{"formula": "β-silicon nitride", "case": "S(N), 2c (on the threefold axis) N site, charge -1, no free-carrier scattering, 1e20 defects/cm³, 300 K, relaxation-time approximation", "xc": "r2SCAN + T-matrix and Boltzmann transport", "remark": "this method missed its lab check on dopants that give free carriers; the defect's scattering is probably a little low; this method makes the pure crystal's conductivity far too high", "frequency at which the cumulative κL reaches 50% of its total [THz]": 3.2, "phonon mean free path (MFP) at which cumulative κ reaches 50% of the total [nm]": 470}
{"formula": "cubic boron nitride", "case": "Siᵢ, charge +2, no free-carrier scattering, 1e20 defects/cm³, 300 K, relaxation-time approximation", "xc": "PBEsol (partly with r2SCAN force constants) + T-matrix and Boltzmann transport", "remark": "the same calculation in r2SCAN missed its lab check on dopants that give free carriers; the defect's scattering is probably a little low; from a small supercell, whose images affect the defect strongly", "frequency at which the cumulative κL reaches 50% of its total [THz]": 9.6, "phonon mean free path (MFP) at which cumulative κ reaches 50% of the total [nm]": 69}
{"formula": "rutile tin dioxide", "case": "C(O), charge -1, 1 unpaired electron, no free-carrier scattering, 1e20 defects/cm³, 300 K, relaxation-time approximation", "xc": "PBEsol (partly with r2SCAN force constants) + T-matrix and Boltzmann transport", "remark": "the same calculation in r2SCAN missed its lab check on dopants that give free carriers; the defect's scattering is probably a little low; leaves out scattering by the defect's spin or reorientation", "frequency at which the cumulative κL reaches 50% of its total [THz]": 2.8, "phonon mean free path (MFP) at which cumulative κ reaches 50% of the total [nm]": 64}
{"formula": "zincblende GeSi", "case": "Nᵢ, ordered model, charge +1, no free-carrier scattering, 1e20 defects/cm³, 300 K, relaxation-time approximation", "xc": "r2SCAN + T-matrix and Boltzmann transport", "remark": "this method missed its lab check on dopants that give free carriers; rough, as its electronic state depends on the k-points; the real, disordered material conducts heat much less well", "frequency at which the cumulative κL reaches 50% of its total [THz]": 2.0, "phonon mean free path (MFP) at which cumulative κ reaches 50% of the total [nm]": 140}